MgGaP (magnesium gallium phosphide) (space group P4/nmm)
functional: PBEsol+D3(BJ)
volume: 18 Å³ per atom

Zn2PbO4 (zinc lead oxide) (space group Fd-3m)
functional: r2SCAN
volume: 12 Å³ per atom

K2LuTlI6 (potassium lutetium thallium iodide) (space group R3)
functional: PET-OMAD-S (machine-learned potential)
volume: 44 Å³ per atom

AsP11Sr4 (space group P1)
functional: PBEsol
volume: 23 Å³ per atom

TiMoHfC3 (space group P3m1)
functional: PBEsol
volume: 13 Å³ per atom

GePbSi6 (space group Cm)
functional: optB86b-vdW
volume: 23 Å³ per atom

Hf2ZrN (hafnium zirconium nitride) (space group Immm)
functional: LDA
volume: 17 Å³ per atom

BiF5OTl2 (space group I4mm)
functional: PBE0
volume: 21 Å³ per atom